Relaxed structures from a DFT study of interstitial Na at the perfect screw dislocation in Si (Fd-3m)

They can include metastable forms and reference structures, such as a clean host or a free molecule. Learned potentials proposed many of the starting structures, and made any amorphous part.

The defect in the dipole's cell (NaSi576, net moment 0.7 μB), relaxed in r2SCAN:
577
Lattice="20.3435 -18.8596 1.9249 19.8426 18.8596 -1.9245 0 0 15.3992" pbc="T T T"
Si 28.889 9.82 -0.955
Si 13.29 8.96 -0.684
Si 26.655 9.079 -0.733
Si 13.282 6.605 -0.621
Si 15.51 9.766 -0.552
Si 24.413 13.013 -0.576
Si 17.765 5.875 -0.46
Si 24.437 5.928 -0.531
Si 19.976 9.038 -0.494
Si 22.197 9.845 -0.536
Si 15.514 12.122 -0.522
Si 22.191 12.204 -0.486
Si 19.983 6.682 -0.45
Si 17.73 12.929 -0.447
Si 17.792 3.521 -0.319
Si 17.712 15.284 -0.316
Si 19.92 16.105 -0.294
Si 19.856 18.457 -0.051
Si 15.734 0.364 -0.027
Si 39.065 0.388 0.004
Si 13.569 -0.451 0.051
Si 5.597 0.445 0.081
Si 28.772 0.542 0.292
Si 24.64 -3.509 0.397
Si 13.503 -2.81 0.362
Si 5.484 2.789 0.36
Si 34.524 3.474 0.391
Si 26.861 -2.702 0.54
Si 32.306 2.652 0.513
Si 11.317 -3.698 0.646
Si 7.716 3.511 0.61
Si 11.304 -6.016 0.72
Si 7.71 5.885 0.705
Si 29.148 -6.674 0.84
Si 30.012 6.677 0.847
Si 30.019 9.035 0.923
Si 9.053 -6.681 1.044
Si 9.928 9.016 0.972
Si 9.926 6.652 1.052
Si 31.368 -5.919 1.188
Si 27.749 3.69 1.242
Si 27.761 6.009 1.17
Si 12.165 9.756 1.196
Si 25.544 9.856 1.238
Si 31.368 -3.549 1.291
Si 14.412 5.841 1.349
Si 25.545 12.219 1.3
Si 6.763 -2.66 1.378
Si 12.204 2.679 1.353
Si 16.635 6.643 1.441
Si 23.322 6.709 1.405
Si 16.631 8.998 1.39
Si 23.319 9.066 1.372
Si 18.851 9.804 1.432
Si 14.39 12.903 1.389
Si 4.545 -3.484 1.499
Si 33.596 -2.81 1.526
Si 25.565 2.795 1.529
Si 14.426 3.485 1.496
Si 21.104 5.903 1.482
Si 18.844 12.159 1.473
Si 21.06 12.968 1.463
Si 10.284 -0.546 1.605
Si 18.915 2.735 1.64
Si 21.126 3.547 1.616
Si 21.032 15.321 1.604
Si 33.5 -0.464 1.792
Si 25.497 0.435 1.841
Si 23.332 -0.383 1.918
Si 2.201 0.419 1.904
Si 12.404 0.356 1.885
Si 18.984 0.385 1.907
Si 35.717 0.36 1.903
Si 16.778 -0.431 1.957
Si 6.675 -0.336 2.029
Si 19.156 -16.121 2.181
Si 21.367 -15.304 2.203
Si 21.276 -3.542 2.209
Si 16.83 -2.784 2.188
Si 21.345 -12.949 2.334
Si 19.085 -6.7 2.34
Si 21.304 -5.895 2.35
Si 14.617 -3.587 2.292
Si 23.486 -2.725 2.255
Si 35.657 2.703 2.264
Si 4.359 3.578 2.286
Si 16.878 -12.218 2.375
Si 23.564 -12.146 2.409
Si 16.871 -9.86 2.426
Si 23.563 -9.789 2.441
Si 19.094 -9.056 2.383
Si 14.629 -5.942 2.422
Si 14.655 -13.022 2.466
Si 25.789 -6.629 2.513
Si 10.153 -2.769 2.513
Si 12.411 -9.086 2.625
Si 25.784 -8.984 2.578
Si 12.414 -6.738 2.632
Si 28.038 -3.498 2.581
Si 31.156 3.491 2.554
Si 28.027 -5.866 2.701
Si 8.812 2.87 2.657
Si 31.151 5.855 2.697
Si 28.788 0.57 2.798
Si 8.709 0.564 2.933
Si 28.891 9.836 2.9
Si 7.934 -5.862 3.035
Si 11.06 5.85 3.045
Si 32.517 -6.752 3.113
Si 28.909 2.875 3.081
Si 26.661 9.081 3.142
Si 7.945 -3.493 3.154
Si 30.252 -2.793 3.222
Si 11.06 3.483 3.186
Si 13.286 6.63 3.233
Si 26.657 6.725 3.152
Si 13.283 8.991 3.168
Si 24.438 5.934 3.327
Si 15.509 9.776 3.299
Si 22.194 9.838 3.312
Si 15.505 12.132 3.328
Si 24.41 13.002 3.264
Si 34.728 -3.602 3.438
Si 17.759 5.867 3.388
Si 19.978 6.676 3.397
Si 19.974 9.032 3.354
Si 22.19 12.196 3.361
Si 17.723 12.937 3.406
Si 36.936 -2.789 3.547
Si 3.397 -2.716 3.482
Si 15.565 2.698 3.477
Si 17.781 3.511 3.527
Si 24.453 3.579 3.452
Si 17.697 15.292 3.539
Si 22.244 2.767 3.561
Si 19.908 16.107 3.562
Si 26.765 -0.342 3.714
Si 3.242 -0.376 3.82
Si 36.895 -0.435 3.772
Si 15.604 0.356 3.832
Si 22.287 0.417 3.83
Si 32.515 0.369 3.819
Si 39.095 0.387 3.829
Si 19.837 18.457 3.827
Si 13.379 -0.457 3.933
Si 20.099 -0.404 3.859
Si 5.406 0.44 3.9
Si 22.493 -16.091 4.101
Si 18.03 -15.343 4.139
Si 17.95 -3.569 4.128
Si 20.161 -2.755 4.105
Si 30.4 -0.555 4.058
Si 24.635 -3.489 4.241
Si 13.489 -2.801 4.211
Si 5.47 2.798 4.211
Si 34.521 3.493 4.25
Si 18.004 -12.986 4.278
Si 24.686 -12.928 4.337
Si 20.225 -12.178 4.269
Si 20.218 -9.821 4.31
Si 15.752 -6.724 4.335
Si 22.437 -6.658 4.299
Si 17.971 -5.923 4.259
Si 13.537 -12.237 4.436
Si 15.755 -9.081 4.367
Si 22.441 -9.017 4.351
Si 24.66 -5.851 4.394
Si 26.855 -2.667 4.358
Si 32.3 2.688 4.387
Si 26.909 -12.148 4.508
Si 13.536 -9.884 4.503
Si 26.911 -9.793 4.519
Si 11.257 -3.522 4.46
Si 7.655 3.686 4.496
Si 11.264 -5.896 4.556
Si 7.669 6.005 4.57
Si 29.15 -6.686 4.691
Si 30.017 6.663 4.687
Si 29.141 -9.044 4.767
Si 9.931 9.024 4.822
Si 30.017 9.025 4.765
Si 9.049 -6.662 4.902
Si 9.922 6.666 4.897
Si 31.402 -6.022 5.021
Si 27.799 5.903 5.03
Si 31.423 -3.7 5.098
Si 27.801 3.533 5.114
Si 12.162 9.767 5.069
Si 25.531 9.876 5.087
Si 6.773 -2.692 5.198
Si 12.214 2.65 5.23
Si 14.411 5.831 5.196
Si 16.631 8.997 5.238
Si 23.314 9.067 5.223
Si 25.531 12.229 5.154
Si 4.552 -3.501 5.337
Si 14.434 3.469 5.349
Si 21.098 5.906 5.331
Si 16.634 6.638 5.291
Si 23.315 6.711 5.256
Si 18.853 9.803 5.279
Si 18.848 12.16 5.319
Si 14.388 12.909 5.25
Si 21.067 12.971 5.31
Si 33.612 -2.825 5.365
Si 25.577 2.79 5.379
Si 21.042 15.328 5.448
Si 8.689 0.535 5.454
Si 18.907 2.735 5.485
Si 21.118 3.552 5.462
Si 33.701 -0.467 5.624
Si 6.57 -0.369 5.734
Si 18.967 0.384 5.731
Si 25.678 0.444 5.654
Si 16.777 -0.434 5.759
Si 23.455 -0.374 5.758
Si 2.199 0.416 5.805
Si 35.852 0.368 5.75
Si 12.3 0.325 5.88
Si 19.166 -16.123 6.024
Si 21.377 -15.311 6.048
Si 16.823 -2.784 6.028
Si 14.613 -3.592 6.137
Si 21.288 -3.531 6.063
Si 23.505 -2.716 6.113
Si 35.679 2.706 6.103
Si 4.355 3.576 6.142
Si 21.352 -12.955 6.182
Si 16.881 -12.209 6.227
Si 19.097 -9.049 6.235
Si 19.091 -6.693 6.193
Si 21.311 -5.887 6.201
Si 14.659 -13.009 6.326
Si 23.571 -12.152 6.259
Si 16.875 -9.852 6.278
Si 23.565 -9.796 6.29
Si 14.629 -5.946 6.263
Si 12.405 -9.083 6.446
Si 25.793 -9.014 6.421
Si 12.406 -6.727 6.434
Si 25.787 -6.65 6.356
Si 28.013 -3.494 6.398
Si 8.82 2.757 6.363
Si 31.129 3.502 6.424
Si 28.014 -5.864 6.541
Si 10.162 -2.879 6.506
Si 30.366 -0.524 6.543
Si 31.134 5.868 6.554
Si 28.889 9.82 6.745
Si 10.265 -0.574 6.784
Si 7.917 -5.858 6.894
Si 30.26 -2.858 6.926
Si 11.043 5.846 6.888
Si 32.513 -6.739 6.998
Si 7.915 -3.493 7.033
Si 11.029 3.478 7.008
Si 26.651 6.73 6.96
Si 13.289 8.963 7.012
Si 26.655 9.079 6.967
Si 28.914 2.804 7.057
Si 13.281 6.608 7.077
Si 15.508 9.769 7.147
Si 24.413 13.012 7.124
Si 17.765 5.874 7.24
Si 24.438 5.929 7.169
Si 19.983 6.682 7.25
Si 19.977 9.038 7.206
Si 22.197 9.845 7.164
Si 15.51 12.127 7.177
Si 22.192 12.203 7.214
Si 34.71 -3.597 7.3
Si 3.416 -2.718 7.323
Si 15.582 2.705 7.335
Si 24.449 3.574 7.297
Si 17.727 12.931 7.253
Si 36.921 -2.788 7.411
Si 22.237 2.767 7.402
Si 17.792 3.521 7.381
Si 17.706 15.285 7.384
Si 19.916 16.104 7.406
Si 32.474 0.387 7.461
Si 22.283 0.414 7.633
Si 3.372 -0.375 7.68
Si 20.078 -0.404 7.685
Si 26.65 -0.378 7.701
Si 36.881 -0.438 7.669
Si 15.734 0.364 7.673
Si 39.068 0.387 7.704
Si 19.852 18.456 7.653
Si 13.569 -0.451 7.751
Si 5.596 0.445 7.782
Si 28.746 0.587 7.899
Si 22.486 -16.09 7.963
Si 18.044 -15.335 7.983
Si 17.941 -3.564 7.974
Si 20.153 -2.754 7.95
Si 18.012 -12.981 8.125
Si 20.23 -12.177 8.114
Si 22.436 -6.662 8.149
Si 17.964 -5.919 8.108
Si 24.644 -3.506 8.096
Si 13.503 -2.809 8.062
Si 5.483 2.789 8.06
Si 34.536 3.486 8.086
Si 24.686 -12.929 8.196
Si 20.221 -9.822 8.157
Si 15.75 -9.077 8.218
Si 22.442 -9.019 8.199
Si 15.744 -6.721 8.186
Si 24.66 -5.865 8.241
Si 26.869 -2.702 8.236
Si 32.315 2.678 8.202
Si 13.525 -12.221 8.288
Si 11.317 -3.698 8.346
Si 7.716 3.51 8.309
Si 26.902 -12.131 8.406
Si 13.522 -9.858 8.351
Si 26.905 -9.781 8.397
Si 11.305 -6.016 8.42
Si 7.709 5.884 8.405
Si 29.135 -6.68 8.536
Si 30.013 6.677 8.549
Si 29.142 -9.043 8.618
Si 30.019 9.035 8.624
Si 9.053 -6.681 8.744
Si 9.927 9.014 8.672
Si 9.925 6.651 8.752
Si 31.36 -5.953 8.884
Si 27.746 3.694 8.945
Si 27.761 6.013 8.873
Si 12.165 9.752 8.895
Si 25.546 9.853 8.939
Si 31.352 -3.594 9.007
Si 14.412 5.843 9.048
Si 25.545 12.217 9
Si 6.763 -2.66 9.077
Si 12.204 2.68 9.053
Si 16.634 6.643 9.14
Si 23.323 6.708 9.105
Si 16.63 8.999 9.089
Si 23.319 9.066 9.072
Si 18.851 9.804 9.131
Si 14.387 12.912 9.089
Si 4.545 -3.485 9.199
Si 33.582 -2.802 9.226
Na 30.779 -0.856 9.241
Si 25.563 2.796 9.228
Si 14.426 3.485 9.195
Si 21.105 5.903 9.182
Si 18.843 12.159 9.172
Si 21.06 12.968 9.162
Si 10.284 -0.546 9.304
Si 18.916 2.734 9.339
Si 21.127 3.547 9.315
Si 21.032 15.321 9.302
Si 33.535 -0.434 9.474
Si 25.492 0.436 9.539
Si 23.328 -0.383 9.615
Si 2.198 0.418 9.606
Si 12.404 0.356 9.585
Si 18.986 0.384 9.605
Si 35.744 0.377 9.606
Si 16.78 -0.431 9.656
Si 6.675 -0.336 9.729
Si 19.156 -16.121 9.881
Si 21.366 -15.305 9.903
Si 21.276 -3.541 9.908
Si 16.83 -2.784 9.887
Si 21.344 -12.95 10.034
Si 19.086 -6.699 10.039
Si 21.305 -5.895 10.049
Si 14.618 -3.587 9.992
Si 23.486 -2.725 9.954
Si 35.656 2.715 9.967
Si 4.358 3.577 9.986
Si 16.882 -12.214 10.074
Si 23.563 -12.149 10.109
Si 16.873 -9.857 10.125
Si 23.561 -9.792 10.141
Si 19.095 -9.055 10.082
Si 14.63 -5.942 10.122
Si 14.658 -13.013 10.165
Si 25.782 -6.636 10.213
Si 10.153 -2.769 10.213
Si 12.411 -9.086 10.325
Si 25.781 -8.99 10.278
Si 12.414 -6.738 10.332
Si 28.017 -3.518 10.292
Si 31.159 3.484 10.259
Si 28.02 -5.883 10.406
Si 8.812 2.87 10.357
Si 31.149 5.851 10.398
Si 8.709 0.564 10.633
Si 28.738 0.579 10.59
Si 28.891 9.834 10.602
Si 7.934 -5.863 10.735
Si 11.06 5.849 10.745
Si 32.518 -6.757 10.817
Si 28.905 2.883 10.787
Si 26.661 9.079 10.844
Si 7.945 -3.494 10.854
Si 11.06 3.483 10.886
Si 13.286 6.63 10.932
Si 26.658 6.722 10.858
Si 13.284 8.991 10.869
Si 30.218 -2.869 11.02
Si 24.438 5.933 11.028
Si 15.509 9.778 10.997
Si 22.194 9.838 11.011
Si 15.505 12.134 11.026
Si 24.41 13.001 10.963
Si 34.717 -3.591 11.143
Si 17.759 5.867 11.087
Si 19.978 6.675 11.096
Si 19.974 9.031 11.053
Si 22.19 12.195 11.06
Si 17.723 12.937 11.104
Si 36.93 -2.788 11.248
Si 3.397 -2.716 11.18
Si 15.565 2.698 11.176
Si 17.781 3.511 11.226
Si 24.453 3.578 11.154
Si 17.7 15.293 11.237
Si 22.243 2.766 11.262
Si 19.91 16.108 11.26
Si 26.724 -0.357 11.43
Si 3.242 -0.376 11.52
Si 36.886 -0.436 11.488
Si 15.605 0.356 11.531
Si 22.288 0.416 11.53
Si 39.089 0.387 11.533
Si 19.837 18.458 11.528
Si 13.379 -0.458 11.632
Si 20.099 -0.404 11.558
Si 32.475 0.344 11.555
Si 5.406 0.44 11.599
Si 22.491 -16.092 11.801
Si 18.033 -15.34 11.84
Si 17.949 -3.57 11.827
Si 20.161 -2.756 11.805
Si 24.625 -3.495 11.944
Si 13.489 -2.802 11.91
Si 30.333 -0.571 11.942
Si 5.47 2.798 11.911
Si 18.004 -12.985 11.979
Si 24.684 -12.93 12.037
Si 20.225 -12.179 11.969
Si 20.217 -9.822 12.01
Si 15.752 -6.725 12.034
Si 22.434 -6.661 12
Si 17.971 -5.924 11.958
Si 34.512 3.485 11.955
Si 13.537 -12.239 12.137
Si 15.754 -9.082 12.067
Si 22.44 -9.019 12.051
Si 24.656 -5.856 12.096
Si 26.843 -2.68 12.071
Si 32.289 2.674 12.098
Si 26.908 -12.151 12.208
Si 13.535 -9.885 12.204
Si 26.909 -9.797 12.22
Si 11.257 -3.522 12.16
Si 7.655 3.686 12.196
Si 11.264 -5.897 12.256
Si 7.669 6.004 12.271
Si 29.148 -6.694 12.397
Si 30.017 6.656 12.39
Si 29.14 -9.051 12.469
Si 9.932 9.022 12.525
Si 30.017 9.02 12.466
Si 9.049 -6.663 12.602
Si 9.922 6.664 12.598
Si 31.405 -6.048 12.733
Si 27.8 5.894 12.736
Si 27.805 3.521 12.833
Si 12.165 9.762 12.774
Si 25.53 9.876 12.788
Si 31.44 -3.734 12.854
Si 6.773 -2.692 12.897
Si 12.214 2.65 12.93
Si 14.411 5.83 12.896
Si 16.631 8.997 12.936
Si 23.314 9.067 12.923
Si 25.531 12.229 12.853
Si 4.553 -3.501 13.036
Si 14.434 3.468 13.049
Si 21.097 5.906 13.031
Si 16.634 6.638 12.989
Si 23.314 6.71 12.956
Si 18.853 9.803 12.978
Si 18.849 12.16 13.018
Si 14.392 12.905 12.951
Si 21.067 12.971 13.009
Si 33.616 -2.82 13.083
Si 25.576 2.787 13.08
Si 21.044 15.328 13.146
Si 8.69 0.534 13.153
Si 18.907 2.735 13.185
Si 21.117 3.551 13.163
Si 33.664 -0.463 13.379
Si 6.571 -0.369 13.433
Si 18.967 0.383 13.431
Si 25.666 0.443 13.374
Si 16.777 -0.435 13.459
Si 23.447 -0.377 13.464
Si 2.199 0.417 13.505
Si 35.828 0.361 13.462
Si 12.3 0.325 13.579
Si 19.163 -16.123 13.727
Si 21.375 -15.313 13.749
Si 16.823 -2.785 13.727
Si 14.613 -3.593 13.836
Si 21.283 -3.533 13.764
Si 23.498 -2.719 13.816
Si 35.672 2.701 13.808
Si 4.355 3.576 13.842
Si 21.35 -12.957 13.883
Si 16.878 -12.213 13.928
Si 19.095 -9.052 13.935
Si 19.088 -6.696 13.893
Si 21.309 -5.889 13.902
Si 14.655 -13.016 14.027
Si 23.569 -12.154 13.959
Si 16.873 -9.855 13.979
Si 23.563 -9.799 13.99
Si 14.629 -5.947 13.963
Si 12.404 -9.085 14.147
Si 25.791 -9.018 14.122
Si 12.405 -6.728 14.134
Si 25.784 -6.656 14.058
Si 28.005 -3.509 14.109
Si 8.82 2.757 14.063
Si 31.122 3.486 14.137
Si 28.01 -5.875 14.247
Si 10.162 -2.879 14.206
Si 31.133 5.855 14.257
Si 30.375 -0.592 14.428
Si 10.266 -0.574 14.483
Si 7.917 -5.858 14.593
Si 11.043 5.845 14.588
Si 32.516 -6.746 14.714
Si 7.915 -3.493 14.733
Si 30.252 -2.902 14.664
Si 11.029 3.478 14.708
Si 26.649 6.731 14.66
Si 28.914 2.761 14.773
Si 34.725 -3.602 15.005
Si 3.417 -2.717 15.021
Si 15.581 2.705 15.035
Si 24.448 3.573 14.999
Si 36.931 -2.787 15.11
Si 22.236 2.766 15.103
Si 32.417 0.329 15.258
Si 22.279 0.413 15.339
Si 3.374 -0.374 15.378
Si 20.075 -0.405 15.387
Si 26.66 -0.378 15.407
Si 36.878 -0.437 15.374
Si 22.487 -16.089 15.663
Si 18.039 -15.338 15.685
Si 17.939 -3.565 15.675
Si 20.15 -2.755 15.652
Si 18.009 -12.984 15.826
Si 20.228 -12.179 15.814
Si 22.434 -6.665 15.849
Si 17.962 -5.921 15.808
Si 24.687 -12.928 15.896
Si 20.219 -9.824 15.857
Si 15.748 -9.08 15.918
Si 22.441 -9.021 15.899
Si 15.743 -6.723 15.886
Si 24.658 -5.867 15.942
Si 13.522 -12.227 15.99
Si 26.903 -12.13 16.106
Si 13.52 -9.863 16.051
Si 26.908 -9.779 16.097
Si 29.145 -9.038 16.319
